DFT results

1. diamond cubic Si (Fd-3m), F–Pt complex (Fᵢ–Pt(Si)), charge 0, C1 but nearly Cs symmetry, local vibrational mode: the only one, mainly a stretch of Si-F: PBEsol at r²SCAN's lattice harmonic vibrational frequency (64-site supercell, single k-point) 557 cm⁻¹
2. quartz (SiO₂) (P3₂21), C at the Si position (C(Si)), charge +1, C1 symmetry, local vibrational mode: the 2nd highest of 2: DFT-r2SCAN (remark: its lab check passed, but had no case like this) vibrational frequency in the harmonic approximation 1499 cm⁻¹, harmonic vibrational wavenumber after ¹²C → ¹³C isotopic substitution of the defect's C 1461 cm⁻¹